Relaxed structures from a DFT study of the recoil ejection of Cl from the surface of a monolayer of MoS2, then modified (S replaced by Cl: 1.4 per nm²)

They can include metastable forms, forms that only their symmetry keeps from distorting, and reference structures, such as a clean host or a free molecule. Many lattices were held, and may come from another functional. Learned potentials proposed many of the starting structures, and made any amorphous part.

A slab (2 Cl, 16 Mo and 30 S atoms), relaxed in r2SCAN:
48
Lattice="12.6927 0 0 -6.3464 10.9922 0 0 0 17.3" pbc="T T F"
S 1.587 0.906 1.983
S 4.773 0.924 2.01
S 7.92 0.924 2.01
S 11.106 0.907 1.984
S 0 3.669 1.996
S 3.201 3.677 2.012
S 6.347 3.711 2.024
S 9.492 3.678 2.013
S -1.592 6.424 2.014
S 1.593 6.424 2.013
S 4.716 6.442 2.007
S 7.977 6.442 2.006
S -3.157 9.142 2.01
S 3.157 9.142 2.01
S 6.346 9.118 1.973
S 0 9.156 2.007
Mo 0 1.823 3.546
Mo 6.347 7.257 3.467
Mo -4.749 10.066 3.536
Mo 4.75 10.066 3.536
Mo 3.163 1.819 3.552
Mo 9.53 1.819 3.552
Mo 6.346 1.855 3.572
Mo -1.588 4.582 3.56
Mo 1.589 4.583 3.559
Mo 4.747 4.638 3.58
Mo 7.945 4.639 3.58
Mo -3.145 7.328 3.597
Mo 0 7.325 3.573
Mo 3.145 7.328 3.597
Mo -1.577 10.076 3.57
Mo 1.577 10.076 3.57
S 6.347 9.091 5.042
S 1.576 0.899 5.106
S 4.758 0.928 5.112
S 7.934 0.928 5.113
S 11.118 0.899 5.106
S 3.17 3.648 5.105
S 9.522 3.648 5.106
S 0 3.654 5.109
S 6.346 3.687 5.132
S -1.565 6.399 5.135
S 1.565 6.399 5.135
S -3.172 9.187 5.12
S 0 9.159 5.131
S 3.172 9.187 5.121
Cl 4.643 6.372 5.369
Cl 8.05 6.372 5.37
